DFT results

amorphous SiO₂ with 4.1×10¹⁴ OH/cm², reaction C2H2N3* + H* → triazole at a full inhibitor layer of 1,2,4-triazole (bound by triazole + OH* → C2H2N3* + H2O; 3.4 per nm²), simulation cell cross-section 1.45 nm² | ωB97M-V//r2SCAN+rVV10 (remark: r2SCAN+rVV10 missed its lab check on layers' densities and losses; one patch of a glass that a learned potential made; the slab has a lower form) | reaction energy to the separated products: 2.05 eV
AlN (amorphous), reaction Al-N + HBr → Al-Br + H-N of one molecule with one Al-N bond, search over bonds of this kind, lowest result | r2SCAN+rVV10 (remark: this method missed its lab check on reaction energies; a learned potential made the glass; the search is unsure in glasses with a metal; the attacked bond doesn't fully break) | E(product) − E(empty glass) − E(free molecule): -0.79 eV
amorphous Al₂O₃ with 7.2×10¹⁴ OH/cm², reaction O-H* + MoCl5 → O-MoCl4* + HCl at a full inhibitor layer of butyltrihydroxysilane (bound by Si(nBu)(OH)3 + OH* → SiC4H11O3* + H2O; 3.6 per nm²), less one molecule per cell,, simulation cell cross-section 1.11 nm² | r2SCAN+rVV10 (remark: not checked against measurements; a product has no bond to the surface, and might desorb; one patch of a glass that a learned potential made; the reference layer relaxed to a lower form; the slab has a lower form) | reaction energy with the products still adsorbed, referenced to the separated reactants: -1.50 eV
detachment of a C atom from a C6* chain to give CCCCC* + C* on TaSi₂(10-12) with Si termination, chain-C6: a chain of bare carbon atoms | optB88-vdW//rev-vdW-DF2 (remark: not checked against measurements; the surface itself rearranges) | surface reaction energy ΔE, each adsorbate in its own cell: 0.89 eV